First-principles data

BiSbTe₄ (P6̄m2) by PET-OMat-S (machine-learned potential) (remark: doubtful: it includes the strain energy of another functional's geometry) -> formation energy 0.07 eV per atom